{"formula": "Hf2Ir3Ru3", "sg": "Pmmm, No. 47", "xc": "DFT-r2SCAN", "minimum Hf–Ir interatomic distance [Å]": 2.78, "minimum Ru–Ir interatomic distance [Å]": 2.78, "first-neighbor distance r(Ru–Ru) [Å]": 2.78}
{"formula": "Sc3CuZn", "sg": "Cmcm", "xc": "DFT-r2SCAN", "minimum Sc–Zn interatomic distance [Å]": 2.82, "minimum Sc–Cu interatomic distance [Å]": 2.83}
{"formula": "Ca2Fe3MnO12Sr2", "sg": "Pm, No. 6", "xc": "r2SCAN+U", "minimum Mn–O interatomic distance [Å]": 1.89, "minimum Fe–O interatomic distance [Å]": 1.90, "minimum Ca–O interatomic distance [Å]": 2.38, "minimum Sr–O interatomic distance [Å]": 2.49}
{"formula": "CeK3Pa2Te6", "sg": "C2/m, No. 12", "xc": "r2SCAN+rVV10", "minimum Pa–Te interatomic distance [Å]": 3.15, "minimum Ce–Te interatomic distance [Å]": 3.21, "minimum K–Te interatomic distance [Å]": 3.45}
{"formula": "At6GdSb", "sg": "C2, No. 5", "xc": "r2SCAN+rVV10", "minimum Sb–At interatomic distance [Å]": 3.11, "minimum Gd–At interatomic distance [Å]": 3.14}
{"formula": "N2SnU2", "sg": "I4/mmm, No. 139", "xc": "DFT-r2SCAN", "minimum U–N interatomic distance [Å]": 2.25, "minimum U–Sn interatomic distance [Å]": 3.44}
{"formula": "F19Fe10O", "sg": "P1, No. 1", "xc": "r2SCAN+U", "minimum Fe–O interatomic distance [Å]": 1.82, "minimum Fe–F interatomic distance [Å]": 1.97}
{"formula": "Cl6GaHgPa", "sg": "P-31c, No. 163", "xc": "r2SCAN+rVV10", "minimum Pa–Cl interatomic distance [Å]": 2.56, "minimum Ga–Cl interatomic distance [Å]": 2.96, "minimum Hg–Cl interatomic distance [Å]": 3.35}
{"formula": "BeCsScSe3", "sg": "Cmcm, No. 63", "xc": "r2SCAN+rVV10", "minimum Be–Se interatomic distance [Å]": 2.23, "minimum Sc–Se interatomic distance [Å]": 2.68, "minimum Cs–Se interatomic distance [Å]": 3.58}
{"formula": "Cu3F12NpRb2", "sg": "C2, No. 5", "xc": "r2SCAN+rVV10", "minimum Cu–F interatomic distance [Å]": 1.87, "minimum Np–F interatomic distance [Å]": 2.20, "minimum Rb–F interatomic distance [Å]": 2.92}
{"formula": "Cl4CoKNa", "sg": "P21/m, No. 11", "xc": "r2SCAN+U+rVV10", "minimum Co–Cl interatomic distance [Å]": 2.25, "minimum Na–Cl interatomic distance [Å]": 2.78, "minimum K–Cl interatomic distance [Å]": 3.01}
{"formula": "C6H13Cl3CoN2", "sg": "P21, No. 4", "xc": "r2SCAN+rVV10", "minimum N–H interatomic distance [Å]": 1.04, "minimum H–C interatomic distance [Å]": 1.09, "minimum N–C interatomic distance [Å]": 1.48, "minimum N–Co interatomic distance [Å]": 2.05, "minimum Co–Cl interatomic distance [Å]": 2.23, "minimum H–Cl interatomic distance [Å]": 2.23}
{"formula": "Ru2Sn3Sr", "sg": "Cmcm, No. 63", "xc": "DFT-r2SCAN", "minimum Ru–Sn interatomic distance [Å]": 2.64, "minimum Sr–Sn interatomic distance [Å]": 3.22}
{"formula": "HfRh2Y", "sg": "P4/mmm, No. 123", "xc": "DFT-r2SCAN", "minimum Hf–Rh interatomic distance [Å]": 2.78, "minimum Y–Rh interatomic distance [Å]": 3.03}
{"formula": "Cl8Co2KRb", "sg": "P-1, No. 2", "xc": "r2SCAN+U+rVV10", "minimum Co–Cl interatomic distance [Å]": 2.17, "minimum K–Cl interatomic distance [Å]": 3.12, "minimum Rb–Cl interatomic distance [Å]": 3.39}
{"formula": "InOs2Pa2", "sg": "P4/mbm, No. 127", "xc": "DFT-r2SCAN", "minimum Pa–Os interatomic distance [Å]": 2.79, "minimum Os–In interatomic distance [Å]": 2.97}
{"formula": "B2O6RhSr", "sg": "R-3, No. 148", "xc": "DFT-r2SCAN", "minimum B–O interatomic distance [Å]": 1.38, "minimum Rh–O interatomic distance [Å]": 1.99, "minimum Sr–O interatomic distance [Å]": 2.51}
{"formula": "CrCo2Ir", "sg": "P4/mmm", "xc": "DFT-r2SCAN", "first-neighbor distance r(Co–Co) [Å]": 2.57, "minimum Cr–Ir interatomic distance [Å]": 2.57}
{"formula": "Au3Sr", "sg": "Pmmm, No. 47", "xc": "DFT-r2SCAN", "first-neighbor distance r(Au–Au) [Å]": 2.66, "minimum Sr–Au interatomic distance [Å]": 3.33}
{"formula": "Ba2Au4ZnIn3", "sg": "P-4m2", "xc": "DFT-r2SCAN", "minimum Au–In interatomic distance [Å]": 2.75, "minimum Au–Zn interatomic distance [Å]": 2.75, "minimum Ba–Zn interatomic distance [Å]": 3.61}
{"formula": "BaIr3Zn2", "sg": "P6/mmm", "xc": "DFT-r2SCAN", "minimum Ir–Zn interatomic distance [Å]": 2.59, "minimum Ba–Zn interatomic distance [Å]": 3.20}
{"formula": "Li2YNpS4", "sg": "P2/m", "xc": "DFT-r2SCAN", "minimum Li–S interatomic distance [Å]": 2.73, "minimum Y–S interatomic distance [Å]": 2.74, "minimum Np–S interatomic distance [Å]": 2.80}
{"formula": "potassium tetrafluoroferrate(III) (KFeF4)", "sg": "Pnma, No. 62", "xc": "r2SCAN+U", "minimum Fe–F interatomic distance [Å]": 1.88, "minimum K–F interatomic distance [Å]": 2.64}
{"formula": "Ba3CeTe7", "sg": "Imm2", "xc": "r2SCAN+rVV10", "first-neighbor distance r(Te–Te) [Å]": 2.75, "minimum Ce–Te interatomic distance [Å]": 3.13, "minimum Ba–Te interatomic distance [Å]": 3.49}
{"formula": "Mo2Nb5Ti5", "sg": "C2/m, No. 12", "xc": "DFT-r2SCAN", "minimum Ti–Mo interatomic distance [Å]": 2.68, "minimum Nb–Mo interatomic distance [Å]": 2.69, "minimum Ti–Nb interatomic distance [Å]": 2.78, "first-neighbor distance r(Nb–Nb) [Å]": 2.79}
{"formula": "Al9CaMn", "sg": "P63/mmc, No. 194", "xc": "DFT-r2SCAN", "minimum Mn–Al interatomic distance [Å]": 2.47, "minimum Ca–Al interatomic distance [Å]": 3.27}
{"formula": "Cu2I5Tl2", "sg": "C2/m, No. 12", "xc": "r2SCAN+rVV10", "minimum Cu–I interatomic distance [Å]": 2.54, "minimum Tl–I interatomic distance [Å]": 3.30}
{"formula": "SbSe6Tb2Tl3", "sg": "C2/m, No. 12", "xc": "r2SCAN+rVV10", "minimum Sb–Se interatomic distance [Å]": 2.87, "minimum Tb–Se interatomic distance [Å]": 2.87, "minimum Tl–Se interatomic distance [Å]": 3.27}
{"formula": "C15H14F2N2Si", "sg": "P-1", "xc": "r2SCAN+rVV10", "minimum H–C interatomic distance [Å]": 1.08, "first-neighbor distance r(N–N) [Å]": 1.26, "first-neighbor distance r(C–C) [Å]": 1.33, "minimum Si–F interatomic distance [Å]": 1.61}
{"formula": "AuMg6Sn2", "sg": "Immm, No. 71", "xc": "DFT-r2SCAN", "minimum Mg–Au interatomic distance [Å]": 2.74, "minimum Mg–Sn interatomic distance [Å]": 2.92}
{"formula": "AlNZr2", "sg": "R-3m, No. 166", "xc": "DFT-r2SCAN", "minimum Zr–N interatomic distance [Å]": 2.27, "minimum Zr–Al interatomic distance [Å]": 2.99}
{"formula": "SbTe2Y3", "sg": "Immm, No. 71", "xc": "r2SCAN+rVV10", "minimum Y–Sb interatomic distance [Å]": 3.01, "minimum Y–Te interatomic distance [Å]": 3.08}